## MgTe (R3m), +0.5% biaxial strain in the (0001) plane
DFT (PBEsol) results
energy difference ΔE with respect to the unstrained lattice: 0.307 meV per atom
average in-plane stress (σxx + σyy)/2 (tensile > 0): 0.294 GPa

## hexagonal NaYO2 (P6_3/mmc), -2% uniaxial strain along [11-20]
DFT (PBEsol) results
energy difference ΔE with respect to the unstrained lattice: 3.653 meV per atom
uniaxial stress (+ tensile, − compressive): -4.252 GPa

## SnSb2Te4 (R-3m), +2.4% biaxial strain in the (0001) plane
DFT-LDA results
energy difference ΔE with respect to the unstrained lattice: 7.809 meV per atom
average in-plane stress (σxx + σyy)/2 (tensile > 0): 1.646 GPa

## tetragonal Ag2InBS4 (I-4), +1% biaxial strain in the (001) plane
PET-OMat-S (machine-learned potential) results
energy difference ΔE with respect to the unstrained lattice: 0.803 meV per atom
average in-plane stress (σxx + σyy)/2 (tensile > 0): 0.618 GPa

## wurtzite GaAs (P63mc), +6.75% shear strain between [0001] and [11-20]
GFN1-xTB (tight binding) results
energy difference ΔE with respect to the unstrained lattice: 8.075 meV per atom
shearing stress (τ): 1.623 GPa

## zinc-blende AlN, +1% biaxial strain in the (001) plane
SevenNet-l3i5 (machine-learned potential) results
energy difference ΔE with respect to the unstrained lattice: 1.667 meV per atom
average in-plane stress (σxx + σyy)/2 (tensile > 0): 2.472 GPa

## rhombohedral InAlO3 (R3m), -1.2% biaxial strain in the (11-20) plane
LAK results
energy difference ΔE with respect to the unstrained lattice: 3.752 meV per atom
average in-plane stress (σxx + σyy)/2 (tensile > 0): -4.013 GPa

## monoclinic PbCdSn2Se4 (P2/m), +1.5% uniaxial strain along [100], other dimensions held
PET-MAD-S 1.6 (machine-learned potential) results
energy difference ΔE with respect to the unstrained lattice: 1.463 meV per atom
uniaxial stress (+ tensile, − compressive): 1.147 GPa

## monoclinic Ag2HgSiSe3Te (Cm), +0.75% biaxial strain in the (001) plane
PET-OMat-S (machine-learned potential) results
energy difference ΔE with respect to the unstrained lattice: 0.448 meV per atom
average in-plane stress (σxx + σyy)/2 (tensile > 0): 0.322 GPa

## monoclinic CdSnS2 (C2/m), -1.2% biaxial strain in the (001) plane
CHGNet 0.3.0 (machine-learned potential) results
energy difference ΔE with respect to the unstrained lattice: 1.266 meV per atom
average in-plane stress (σxx + σyy)/2 (tensile > 0): -0.394 GPa

## trigonal GaAl3N4 (P3m1), +1.5% uniaxial strain along [0001], other dimensions held
r2SCAN meta-GGA results
energy difference ΔE with respect to the unstrained lattice: 2.827 meV per atom
uniaxial stress (+ tensile, − compressive): 5.871 GPa

## rhombohedral CdGaSbSe (R3m), -3% biaxial strain in the (0001) plane
DFT (PBEsol) results
energy difference ΔE with respect to the unstrained lattice: 19.29 meV per atom
average in-plane stress (σxx + σyy)/2 (tensile > 0): -3.384 GPa